First-principles data

[r²SCAN] CoRhCl6 (R-3): near-Fermi-level density of states (DOS, window half-width ≈ 0.2 eV) = 0.612 states/eV per atom, spin polarisation near the Fermi level = -62.31 %, largest on-site spin moment = 2.629 μ_B
[r2SCAN+rVV10] ZrWSe2Te2 (P-3m1): enthalpy of formation = -0.55 eV atom⁻¹